Calculated properties

magnesium aluminum silicide (Mg2AlSi2) (Immm), +1.6% uniaxial strain along [010] | N12-SX | density of states within about 0.2 eV of the Fermi level: 0.277 states/eV per atom
magnesium hafnium carbide (MgHf2C) (R3m) | r2SCAN+rVV10 | density of states within about 0.2 eV of the Fermi level: 0.572 states/eV per atom | mean Fermi velocity: 3.749 10⁵ m/s
yttrium titanium oxide (Y3TiO6) (R3) | GGA-PBEsol | density of states within about 0.2 eV of the Fermi level: 0.506 states/eV per atom | spin polarisation near the Fermi level: 99.39 % | largest spin moment on one atom: 0.621 μB
Ti4Mg3 intermetallic (I4/mmm) | WC | density of states within about 0.2 eV of the Fermi level: 0.601 states/eV per atom
TiSnTaSe6 (P3m1) | rVV10 | density of states within about 0.2 eV of the Fermi level: 0.385 states/eV per atom | shear modulus (Hill average): 21.40 GPa | Young's modulus (Hill average): 54.17 GPa | elastic constant C11: 109.2 GPa | elastic constant C12: 28.88 GPa | elastic constant C13: 15.45 GPa
manganese copper antimonide (MnCu5Sb) (P4/mmm) | OFR2 | density of states within about 0.2 eV of the Fermi level: 0.422 states/eV per atom | spin polarisation near the Fermi level: -18.22 % | largest spin moment on one atom: 3.736 μB
CaAg6Pb2 intermetallic (P4/mmm) | r²SCAN (remark: doubtful: the k-mesh, or the interpolation on it, may be too coarse) | density of states within about 0.2 eV of the Fermi level: 0.337 states/eV per atom
Pb2CGe (R3m) | GGA-PBEsol | density of states within about 0.2 eV of the Fermi level: 0.262 states/eV per atom | mean Fermi velocity: 5.623 10⁵ m/s
InB3N3P (Amm2), at 6 GPa | WC | density of states within about 0.2 eV of the Fermi level: 0.321 states/eV per atom
titanium vanadium nitride (Ti3VN4) (Cmmm), -2.25% biaxial strain in the (001) plane | LDA | density of states within about 0.2 eV of the Fermi level: 0.467 states/eV per atom
NbB4 (Immm) | HSE | density of states within about 0.2 eV of the Fermi level: 0.240 states/eV per atom | shear modulus (Hill average): 210.6 GPa | Young's modulus (Hill average): 497.1 GPa | Poisson's ratio (Hill average): 0.180 | longitudinal speed of sound in a polycrystal: 10.36 km/s | transverse speed of sound in a polycrystal: 6.472 km/s
W2Ru3Ni intermetallic (Cm), +1.2% biaxial strain in the (100) plane | r²SCAN | density of states within about 0.2 eV of the Fermi level: 1.030 states/eV per atom | energy relative to the unstrained cell: 5.284 meV/atom | mean in-plane stress, positive in tension: 4.983 GPa
CuPt4Ni3 intermetallic (I4/mmm) | WC | density of states within about 0.2 eV of the Fermi level: 1.317 states/eV per atom | spin polarisation near the Fermi level: -30.81 % | largest spin moment on one atom: 0.743 μB
Fe2Rh5Pt (I4/mmm), +1.5% biaxial strain in the (001) plane | GGA-PBEsol | density of states within about 0.2 eV of the Fermi level: 0.999 states/eV per atom | spin polarisation near the Fermi level: 25.11 % | largest spin moment on one atom: 3.000 μB | energy relative to the unstrained cell: 6.188 meV/atom | mean in-plane stress, positive in tension: 4.847 GPa
platinum nickel tin silicide (Pt5NiSnSi2) (I-4m2), on the lattice of Pt5NiGeSi2 | BEEF-vdW | density of states within about 0.2 eV of the Fermi level: 0.339 states/eV per atom
CdSnSTe (P4/mmm) | GGA-PBEsol | density of states within about 0.2 eV of the Fermi level: 0.181 states/eV per atom | mean Fermi velocity: 7.310 10⁵ m/s
Mo2N (I41/amd), +2.4% shear strain between [110] and [001] | rMGGAC | density of states within about 0.2 eV of the Fermi level: 0.663 states/eV per atom
cobalt zirconium silicide (Co2ZrSi2) (I4/mmm), -1.5% biaxial strain in the (100) plane | v2-sregTM | density of states within about 0.2 eV of the Fermi level: 0.484 states/eV per atom
Ti2PSb (P63/mmc), +2% uniaxial strain along [11-20] | HSE12s | density of states within about 0.2 eV of the Fermi level: 0.289 states/eV per atom | energy relative to the unstrained cell: 3.228 meV/atom | uniaxial stress, positive in tension: 2.993 GPa
V5CuOs4 intermetallic (P4/mmm), on the lattice of V5CuFe4 | AM05 | density of states within about 0.2 eV of the Fermi level: 1.124 states/eV per atom
Zr6RuCd2 (P-62m) | WC | density of states within about 0.2 eV of the Fermi level: 1.216 states/eV per atom
scandium titanium indium nitride (ScTi2InN) (P4/mmm) | r²SCAN | density of states within about 0.2 eV of the Fermi level: 0.882 states/eV per atom | shear modulus (Hill average): 60.84 GPa | Young's modulus (Hill average): 159.9 GPa | elastic constant C11: 210.2 GPa | elastic constant C12: 153.2 GPa | elastic constant C13: 85.51 GPa
Sc2Ti6N (Fm-3m) | GGA-PBEsol | density of states within about 0.2 eV of the Fermi level: 1.264 states/eV per atom
Pd2Ni3GeSi3 (Amm2), +2.4% shear strain between [010] and [100] | GGA-PBEsol (remark: doubtful) | density of states within about 0.2 eV of the Fermi level: 0.334 states/eV per atom
NiAs-type NbS (P6_3/mmc), at 7.5 GPa | LDA | density of states within about 0.2 eV of the Fermi level: 0.614 states/eV per atom | mean Fermi velocity: 5.460 10⁵ m/s
Ti2Ru7 intermetallic (Fmmm) | HSE12s | density of states within about 0.2 eV of the Fermi level: 0.798 states/eV per atom
B11 TiAu (P4/nmm), -0.8% uniaxial strain along [001] | r2SCAN-L | density of states within about 0.2 eV of the Fermi level: 0.526 states/eV per atom | mean Fermi velocity: 3.959 10⁵ m/s | energy relative to the unstrained cell: 0.358 meV/atom | uniaxial stress, positive in tension: -0.757 GPa
Ta5WMn4 intermetallic (P4/mmm), at 3 GPa | LDA | density of states within about 0.2 eV of the Fermi level: 0.522 states/eV per atom
Pt7Ag intermetallic (Fm-3m) | r2SCAN+rVV10 | density of states within about 0.2 eV of the Fermi level: 1.267 states/eV per atom
calcium copper zinc selenide (CaCuZn2Se4) (I-42m), +2.4% uniaxial strain along [110] | optB86b-vdW (remark: doubtful: the average over energy may be far from the value at the Fermi level itself, and can even change the other way) | density of states within about 0.2 eV of the Fermi level: 0.961 states/eV per atom
Hf4Mn intermetallic (I4/m), on the lattice of Ta4Mn | HSE | density of states within about 0.2 eV of the Fermi level: 0.630 states/eV per atom
Sc3NiGa2Al3 (P-62m) | SCAN | density of states within about 0.2 eV of the Fermi level: 0.281 states/eV per atom